[Meep, on r2SCAN+rVV10 with the gap of HSE06] Cd₃BeTe₄ in P-43m, gap: HSE06, wavelength: 633, pitch: 285, height: 260: flat-lens zone efficiency η under 633 nm illumination = 58.5 %
[a calculation of effective masses (r2SCAN on HSE06's structure, without spin-orbit coupling)] Sr₃P₂O₂S₆ in P-3: vertical energy spacing from the valence band edge to the next band below = 0.30 eV